Computed values

We ran r²SCAN+rVV10 on H₂S on CH₃-passivated amorphous SiO₂ with 4.1 Si-bound CH₃ groups per square nanometre (0.69 intact molecules per nm²) (remark: one small patch, and a learned potential made the glass) and found that its E_def,surf is 0.01 eV, its ΔE_def of the adsorbate is 0.00 eV, its interaction energy of the strained adsorbate and surface in the distortion/interaction analysis is -0.37 eV, its dispersion component of the adsorption energy from the nonlocal correlation functional is -0.16 eV, its change in zero-point vibrational energy on adsorption is 0.04 eV and its highest normal-mode wavenumber of the adsorbate in the harmonic approximation is 2701 cm^-1.